Calculated properties

crystal, system, theory, remark, result
a-HfO2 (6.7 OH/nm²), "reaction LaCp3 → La(C5H5)2* + C5H5* (LaCp3 = tris(cyclopentadienyl)lanthanum), supercell area of 1.19 nm²", rev-vdW-DF2//r2SCAN+rVV10, r2SCAN+rVV10 missed its lab check on barriers; one patch of a glass that a learned potential made, activation barrier from the adsorbed state 0.74 eV; saddle-point energy relative to the isolated reactants -0.57 eV
TiN(100) (clean surface), "reaction MoCl5 → MoCl4* + Cl* at a full inhibitor layer of 1,3-diisopropylimidazol-2-ylidene (bound by IiPr → C9H15N2* + ½ H2; 1.7 per nm²), less one molecule per cell,, supercell area of 1.78 nm²", r2SCAN+rVV10, its electronic state is in doubt, reacting Mo···Cl separation at the transition state 3.33 Å; reacting Mo···Ti separation at the transition state 2.78 Å; reacting Cl···Ti separation at the transition state 2.78 Å
bare W(110), "reaction [C6H5N]H* + Hf(NEtMe)4 → [C6H5N]Hf(NEtMe)3* + HNEtMe (Hf(NEtMe)4 = tetrakis(ethylmethylamido)hafnium) at a full inhibitor layer of aniline (bound by aniline → C6H6N* + ½ H2; 2.7 per nm²), 1.48 nm² cell, gas at 10 Pa", transition-state theory on r2SCAN+rVV10, not checked against measurements; with estimated vibrations, "Arrhenius activation energy for reaction from the adsorbed state (250 °C) 0.62 eV; log10 A (s⁻¹), reaction from the adsorbed state, 250 °C 9.4; log10 of the forward rate constant from the adsorbed state (s⁻¹) at 250 °C 3.5; base-10 logarithm of the reverse rate coefficient in s⁻¹ at 250 °C 11.1; log10 of the probability of reaction per gas-surface collision at 250 °C -8.1"
clean Ru(0001) surface, "bis(ethylcyclopentadienyl)ruthenium adsorbed on a full inhibitor layer of butylsilane (bound by SiH3(nBu) → SiC4H10* + H2; 6.3 per nm²), less one molecule per cell,, in-plane cell area 1.57 nm², pressure of the gas 10 Pa", transition-state theory on r2SCAN+rVV10, not checked against measurements; the reference layer relaxed to a lower form; with estimated vibrations, "log10(equilibrium coverage) of the molecularly adsorbed species at 250 °C, as a fraction of sites and with reactions neglected -9.0"
"non-crystalline RuO2 skin on Ru(0001) carrying 3.8 OH groups per nm² (native oxide of ruthenium, modelled)", "reaction O-H* + Ru(EtCp)2 → O-Ru(EtCp)* + EtCpH (Ru(EtCp)2 = bis(ethylcyclopentadienyl)ruthenium) at a full inhibitor layer of butanethiol (bound by BuSH + OH* → C4H9S* + H2O; 3.8 per nm²), less one molecule per cell,, supercell area of 1.57 nm²", r2SCAN+rVV10, a spectator ligand has slipped on or left its metal; an unconfirmed saddle; one patch of a glass that a learned potential made; the reference layer relaxed to a lower form, "reacting H···C separation at the transition state 1.18 Å; reacting Ru···O separation at the transition state 2.01 Å; reacting O···H separation at the transition state 1.68 Å; shortest of 5 reacting Ru–C distances in the TS geometry 2.09 Å; reacting Ru-C distance at the transition state, longest of 5 2.28 Å"
amorphous SiO2 with 4.1 OH per nm², "HfCl4 adsorbed on a full inhibitor layer of phenol (bound by phenol + OH* → C6H5O* + H2O; 4.1 per nm²), 1.45 nm² cell", r2SCAN+rVV10, one patch of a glass that a learned potential made; the slab has a lower form, minimum Cl(molecule)–H(inhibitor) distance 2.84 Å; Hf height of the precursor above the pristine layer's top heavy atom 0.3 Å; net QTAIM (Bader) charge of the adsorbed species -0.01 e
clean Cu(111) surface, "H2O adsorbed on a full inhibitor layer of 1,2,4-triazole (bound by triazole → C2H2N3* + ½ H2; 5.4 per nm²), supercell area of 1.48 nm²", RPBE//r2SCAN+rVV10, r2SCAN+rVV10 missed its lab check on layers' densities and losses; includes a rearrangement of the surface, molecular adsorption energy (negative if bound) 0.68 eV
hexagonal-phase La2O3(0001) hydroxylated to 10.0 OH groups/nm², "reaction MoO2Cl2 → MoO2Cl* + Cl* at a full inhibitor layer of aniline (bound by aniline + OH* → C6H6N* + H2O; 3.3 per nm²), in-plane cell area 1.20 nm², pressure of the gas 10 Pa", transition-state theory on HSE06-D3(BJ)//r2SCAN+rVV10, "not checked against measurements; from a constrained structure, not a true saddle; the constraint may raise the top; the slab has a lower form; the surface has many forms, and lower ones may exist; with estimated vibrations", log10 of the forward rate constant from the adsorbed state (s⁻¹) at 400 °C 6.7